Calculated properties

[r2SCAN] Cu16Zn7NiSn8Se24S8 [P1]: net magnetization = 0.00 μB/atom
[r2SCAN] NiIr7 [Fm-3m]: net magnetization = 0.32 μB/atom
[r²SCAN+rVV10] TiTaN [P4/nmm]: net magnetization = 0.00 μB/atom
[HSE06+D3] GeAs [C2/m]: net magnetization = 0.00 μB/atom
[r²SCAN+rVV10] GdMgNi3B [P6/mmm]: net magnetization = 1.21 μB/atom
[HSE06] CrGeSbO6 [P-42_1m]: net magnetization = 0.00 μB/atom
[r²SCAN+U] Ga7Ti8SbF48 [P-1] (remark: the magnetic order is undecided): net magnetization = 0.12 μB/atom
[r²SCANh] Zn8Ga15AlGe8N32 [I-4]: net magnetization = 0.00 μB/atom
[r2SCAN] YB12 [Fm-3m]: net magnetization = 0.00 μB/atom
[r2SCAN] TiNb4C4 [C2]: net magnetization = 0.00 μB/atom
[r²SCANh] Lu6In5SbO18 [Cm]: net magnetization = 0.00 μB/atom
[r2SCAN] Sc16RuAl47 [I4/mmm]: net magnetization = 0.00 μB/atom
[r2SCAN] Rh31Sb [Pm-3m]: net magnetization = 0.00 μB/atom
[r2SCAN] PbNb2O6 [Pnma]: net magnetization = 0.00 μB/atom
[r²SCAN+rVV10] monoclinic NiP2 [C2/c]: net magnetization = 0.00 μB/atom
[r2SCAN] BiOS [Cmce]: net magnetization = 0.00 μB/atom